First-principles data

At the HSE level, the (101) surface of P<sub>4</sub>SiSnZn<sub>2</sub> (space group I-4) (outermost layer a half-occupied layer of Zn, subsurface P, from the bulk band edges) shows an ionization potential of 5.4 eV.
At the HSE level, Hf on Zr's site next to interstitial H in monoclinic ZrO2 (space group P21/c) shows a metastable transition level above valence band (+1/0) of 5.08 eV, a metastable transition level below conduction band (+1/0) of 0.13 eV, a metastable transition level above valence band (0/-1) of 2.91 eV and a metastable transition level below conduction band (0/-1) of 2.29 eV.
According to r²SCAN, the (010) surface of Y4C5 (space group Pbam) (ending in C over Y, C and C) has a work function of 2.9 eV.
According to r²SCAN, a random alloy of Au0.492Rh0.508 (space group Fm-3m) has an energy of formation of 0.2 eV per atom.
At the r2SCAN+rVV10 level, the (0001) surface of W3MoSe4S4 (space group P-6m2) (ending in Se over Mo, from the bulk band edges) shows an ionization potential of 5.2 eV.
At the HSE level, Sn on Er's site in Er3CuSnS7 (space group P63) (remark: further charges may be stable; 4f levels left out) shows a transition level above valence band (+1/-1) of 0.71 eV and a transition level below conduction band (+1/-1) of 1.77 eV.
According to r²SCAN, the (010) surface of Hf<sub>3</sub>NZn (space group Cmcm) (outermost layer Zn, subsurface 2 Hf) has a work function of 4.5 eV.
According to r2SCAN with HSE06 band edges, a Si atom occupying an Al lattice site (SiAl) in AgAl<sub>3</sub>As<sub>2</sub>Se<sub>2</sub> (space group P-4m2) (1d site at (0, 0, 0.5), at the chemical potential limit giving the lowest defect formation energy) (remark: further charges may be stable) has a formation energy with Fermi level at valence band top (charge +1) of -0.54 eV and a formation energy with Fermi level at valence band top (charge -1) of 3.39 eV.
At the r2SCAN+rVV10 level, the (110) surface of manganese gallium selenide (MnGa<sub>2</sub>Se<sub>4</sub>) (space group P-42m) (outermost layer a half-occupied layer of MnSe<sub>2</sub>, subsurface Se) shows a surface energy of 0.7 J/m².
According to r2SCAN+rVV10, the (10-1) surface of HgSSn (space group P2<sub>1</sub>/m) (outermost layer Sn, subsurface S) has a tensile surface stress averaged over directions of 0.0 N/m.
At the r²SCAN level, the (010) surface of Cr<sub>2</sub>O<sub>16</sub>P<sub>5</sub> (space group P2/c) (outermost layer 2 P, subsurface 4 O) shows a computed gap at face of 0.03 eV.
At the r2SCAN with HSE06 band edges level, a missing Ga atom (VGa) in Ga<sub>2</sub>PSb (space group I-42d) shows a unpaired electrons (charge +1) of 0.00, a unpaired electrons (charge -1) of 2, a unpaired electrons (charge -2) of 1 and a unpaired electrons (charge -3) of 0.00.